Simulation summary

| Crystal | Case | Method | Remark | q_Bader(attacked Al) [e] | AIM charge on the departing oxygen atom [e] |
|---|---|---|---|---|---|
| amorphous Al3O3N | reaction Al-O + H2 → Al-H + H-O of one molecule with one Al-O bond, at one 1.74 Å bond picked for a low transition state, with the attacked Al bonded to 3 O and 1 N, and the leaving O to 3 Al at angles of 117° and 126° to the bond, before the molecule comes | r2SCAN+rVV10 | a learned potential made the glass | 2.47 | -1.66 |